Computed values

UZr2S6 (uranium zirconium sulfide) in P-31m was studied in HSE, where its theoretical direct band gap equals 1.74 eV.
Within HSE, K2TeBr2Cl4 in I4/m is found to have a theoretical direct band gap of 3.34 eV, a theoretical band gap in the presence of spin-orbit coupling of 2.84 eV and a theoretical smallest direct gap including spin–orbit coupling (SOC) of 3.22 eV.
KCdVCl6 (potassium cadmium vanadium chloride) in Cc was studied in HSE, where its theoretical direct band gap equals 3.05 eV.
Within r²SCAN, NaRuF6 (sodium ruthenium fluoride) in R-3 is found to have a theoretical direct band gap of 2.18 eV.